Simulation summary

Task: estimate the r2SCAN result for the Ca-Pd-Pt compound Ca2PdPt2 (space group Immm, No. 71).
Answer: 450 nm reflectance 45 %, 550 nm reflectance 42 %, 633 nm reflectance 48 % and 650 nm reflectance 48 %

Task: estimate the r2SCAN+rVV10 result for C12H12N2S2 (space group P21/c).
Answer: avg. Bader vol. (C) 10.2 Å^3, avg. Bader vol. (H) 6.2 Å^3, avg. Bader vol. (N) 15.3 Å^3 and avg. Bader vol. (S) 23.9 Å^3

Task: estimate the r2SCAN result for Y6ZnIn5 (space group Cmmm).
Answer: avg. Bader vol. (Y) 18.4 Å^3, avg. Bader vol. (Zn) 27.6 Å^3 and avg. Bader vol. (In) 34.4 Å^3

Task: estimate the r2SCAN result for the Y-Sc-In compound Y2ScIn3 (space group P4/mmm, No. 123).
Answer: D(E_F) 0.53 per eV per atom

Q: What does r2SCAN give for Ti2AlN (space group R-3m)?
A: The ρλ product along the least favorable axis is 16.1 ×10⁻¹⁶ Ω m².

Q: What does r2SCAN+U give for BaCaVO(PO4)2 (space group P21/c)?
A: The shear modulus G is 39.6 GPa, the Young's modulus is 103 GPa, the ν is 0.30, the mass per unit volume is 3.95 g/cm^3, the bulk modulus (K) is 84.6 GPa and the universal anisotropy factor A_U is 0.65.

Task: estimate the r2SCAN result for copper manganese gallium sulfide (CuMnGaS4) (space group P4_122, No. 91).
Answer: conduction-band effective mass 2.60 m_e

Q: What does r2SCAN give for the Hf-Nb-Sn compound Hf6NbSn2 (space group P-62m, No. 189)?
A: The computed E_gap is 0.00 eV.

Task: estimate the r2SCAN result for TlRa2LaCu2O7 (space group Pmm2, No. 25).
Answer: avg. spin mag. moment per Cu (own + induced) 0.61 Bohr magnetons

Q: What does r2SCAN give for indium rhodium oxide (InRhO3) (space group Pnma, No. 62)?
A: The hole effective mass along the a axis is 2.1 m_e, the hole effective mass along c is 2.1 m_e and the hole eff. mass (b direction) is 3.0 m_e.

Task: estimate the r2SCAN+rVV10 result for the Sr-Sn-Bi compound SrSnBi4 (space group C2/m, No. 12).
Answer: closest Sn–Bi contact distance 3.03 angstrom, d_NN(Bi–Bi) 3.14 angstrom and closest Sr–Bi contact distance 3.36 angstrom

Task: estimate the r2SCAN+rVV10 result for C9H5FN2O3 (space group P2_1/c, No. 14).
Answer: ΔE_f -0.12 eV/atom

Task: estimate the r2SCAN result for lanthanum palladium silicide (LaPdSi3) (space group P2/m, No. 10).
Answer: cell volume per atom 19.4 Å³ per atom

Task: estimate the r2SCAN result for barium palladium antimonide (BaPd3Sb) (space group Imma, No. 74).
Answer: partial DOS of Ba 5d states at E_F per eV and Ba atom 0.22, partial DOS of Pd 4d states at E_F per eV and Pd atom 0.24, partial DOS of Sb 5s states at E_F per eV and Sb atom 0.030 and partial DOS of Sb 5p states at E_F per eV and Sb atom 0.44

Q: What does r2SCAN give for La8Ti (space group I4/mmm)?
A: The d_NN(La–La) is 3.53 angstrom and the closest La–Ti contact distance is 3.57 angstrom.

Task: estimate the r2SCAN result for the Li-Mg-Ir compound Li2MgIr (space group P-43m, No. 215).
Answer: bare Drude plasma energy 5.25 eV, lowest bulk plasmon energy 6.70 eV, Q_LSP (−ε′/ε″) at 633 nm 0.66, fraction of incident sunlight absorbed by an opaque specimen 34 %, visible light transmission (VLT) through a 10 nm film 27 % and average interband ε₂ between 800 and 2500 nm 31

Q: What does r2SCAN shifted to the HSE06 gap give for LaInOSe2 (space group P4/nmm)?
A: The ordinary refractive index at 589 nm is 2.96 and the n_c(589 nm) is 3.10.

Task: estimate the r2SCAN result for the La-Mg-Ir compound LaMg3Ir2 (space group C2/m, No. 12).
Answer: interband contribution to ε_2 at 3 eV 14 and interband contribution to ε_2 at 5 eV 5.7

Q: What does r2SCAN+rVV10 give for C20H19NO4S (space group P1, No. 1)?
A: The closest C–H contact distance is 1.08 angstrom, the closest C–O contact distance is 1.21 angstrom, the d_NN(C–C) is 1.38 angstrom, the closest C–N contact distance is 1.38 angstrom and the closest C–S contact distance is 1.80 angstrom.

Q: What does r2SCAN give for Rb4TlY3O8 (space group R-3m)?
A: The m*_DOS (electrons) is 0.40 m_e, the N_c at 300 K is 6.3e+18 cm^-3, the energy difference between the first and second conduction bands is 2.07 eV, the hole effective mass m_p* is 1.8 m_e, the valence-band density-of-states effective mass is 4.1 m_e and the effective valence band density of states (300 K) is 2.1e+20 cm^-3.

Task: estimate the r2SCAN result for CaVNiP2 (space group I-4m2).
Answer: real part of the dielectric function at 633 nm 7.6 and imaginary part of the relative permittivity at 633 nm 17

Task: estimate the r2SCAN+rVV10 result for C6H12N2O2S (space group P-1).
Answer: bulk modulus divided by modulus of rigidity 1.49, longitudinal speed of sound 4.14 km/s, transverse speed of sound 2.47 km/s, Debye sound velocity v_D 2.73 km/s, Debye characteristic temperature 402 K and minimum phonon thermal conductivity 1.2 W/mK

Task: estimate the r2SCAN+rVV10 result for cesium rubidium potassium arsenide (Cs3RbK2As2) (space group P3m1, No. 156).
Answer: ΔE_f -0.47 eV/atom

Q: What does r2SCAN give for yttrium gallium sulfide (Y3GaS2) (space group Immm, No. 71)?
A: The real part of the dielectric function at 633 nm is 0.96 and the imaginary part of the relative permittivity at 633 nm is 11.

Task: estimate the r2SCAN result for SrGaGeH (space group P3m1).
Answer: shear modulus G 43.7 GPa, Young's modulus 103 GPa, ν 0.18, mass per unit volume 5.00 g/cm^3, bulk modulus (K) 50.4 GPa and universal anisotropy factor A_U 0.83

Task: estimate the r2SCAN result for the V-W-Mo compound V3W6Mo2 (space group C2/m, No. 12).
Answer: d_NN(Mo–Mo) 2.65 angstrom, closest V–W contact distance 2.67 angstrom, closest V–Mo contact distance 2.68 angstrom and d_NN(W–W) 2.68 angstrom

Task: estimate the r2SCAN result for Zr3Pd2PtAl3 (space group P-62m).
Answer: ρλ product along the least favorable axis 208 ×10⁻¹⁶ Ω m²

Task: estimate the r2SCAN result for Ca2ScRh5Ge2 (space group P4/mbm).
Answer: ρλ product along the least favorable axis 36.6 ×10⁻¹⁶ Ω m²

Q: What does r2SCAN give for TaVMoIr (space group F-43m)?
A: The C11 is 421 GPa, the C12 is 172 GPa and the C44 is 105 GPa.

Q: What does r2SCAN give for antiperovskite Sc3InN?
A: The CIE 1976 lightness is 74, the redness (a*) is 4, the b* value is -6 and the CIELAB chroma C* is 7.

Q: What does HSE06 give for NaHgPO4 (space group Cmcm, No. 63)?
A: The computed E_gap is 3.32 eV.

Task: estimate the r2SCAN result for the Sc-Mg-Rh compound ScMg4Rh5 (space group P4/mmm, No. 123).
Answer: abs. cross section per particle volume (small sphere in water, 400–700 nm) 25 μm²/μm³ and abs. cross section per particle volume (small sphere in water, 700–1350 nm) 6.5 μm²/μm³